DFT results

HSE06 predicts that the (110) surface of Nb5IrRh4 [P4/mmm] (6.0 Å film) (remark: doubtful: it includes the strain energy of another functional's geometry) has a surface energy of 2.68 J/m2.
PBEsol gives Cr2MoVN4 [P-6m2] a formation energy of -0.82 eV/atom.
HSE06 predicts that Lu₂Cu₂O₅ [C2/m] (remark: doubtful: it includes the strain energy of another functional's geometry) has a formation energy of -2.18 eV/atom.
TM gives neutral V_Si (site 4 of 5) in Sn₇Si₅ [Pm] (24-atom cell, Si-rich) (remark: doubtful: it includes the strain energy of another functional's geometry) a formation energy of 1.43 eV.
HSE06 gives the (110) surface of MnPt2Al [P4/mmm] (8.0 Å film) (remark: not the ground state) a computed band gap of 0.00 eV.
LDA gives the Ni₅GeAs₂ (001) surface [Immm] (5.6 Å film) a density of states within about 0.2 eV of the Fermi level of 0.944 states/eV per atom.
PBEsol gives Be_B (6-fold site) in α-rhombohedral B (1 in 48) (remark: doubtful: the moment doesn't fit the electron count, so bands are partly filled on this k-mesh) a net spin moment of the cell of 0.852 μB and a largest spin moment on one atom of 0.180 μB.
DD-RSH-CAM predicts that neutral Sᵢ in CuHgSI [Pna2₁] (32-atom cell) has a computed widest gap near the Fermi level of 2.033 eV and a computed gap between filled and empty levels of 2.033 eV.
r2SCAN predicts that a (110) film of Cs2LiFeCl6 (about 14 Å thick, with Br for the outermost Cl) has an ionization energy of 6.23 eV.
PBEsol+DMFT gives Re substituting for Mn in Mn2AlB2 [P4/mbm] (1 in 12) a largest lasting moment of a d shell in the paramagnet of 0.702 μB and a largest instantaneous moment of a d shell of 1.922 μB.
SevenNet-l3i5 (machine-learned potential) gives Zr2TaSi2 [P4/mbm] a bulk modulus of 152 GPa.
HSE06 gives the (100) surface of Hf5NbIn2 [I4/mmm] (10.8 Å film) a computed band gap of 0.00 eV.
r2SCAN+D3(BJ)-ATM gives Ga_Hg (site 1 of 2) in MgCd₂Hg₂Te₅ [Cm] (1 in 6) (remark: doubtful) a substitution energy of 0.26 eV.
r2SCAN+rVV10 predicts that the YCo₂Ge₂ (100) surface [I4/mmm] (7.8 Å film) has a surface energy of 2.20 J/m2.
PBEsol predicts that neutral Ga_Sb (site 2 of 3) in In₃Ga₃PSb₅ [Pmm2] (24-atom cell) has a density of states within about 0.4 eV of the Fermi level of 0.264 states/eV per atom.
HSE06 predicts that the Y₃Cu₂ (100) surface [Cmmm] (8.9 Å film) has a density of states within about 0.2 eV of the Fermi level of 0.711 states/eV per atom.